DFT results

* AuSi₂P₃ (space group Imm2, No. 44): AM05 (remark: doubtful: it includes the strain energy of another functional's geometry) E_f -0.2 eV per atom
* Zr₂HfSe₃S₃ (space group P1, No. 1): rev-vdW-DF2 mixing energy relative to HfZr₂Se₆ and HfZr₂S₆ in the P3̄1m structure 2.944 meV per atom
* Lu₂Ba₃O₇ (space group I4/mmm, No. 139): SG4 DOS within ~0.4 eV of EF 0.905 states/eV per atom
* VS (vanadium(II) sulfide) (space group Pnma, No. 62): HSE12 computed band gap 0.0 eV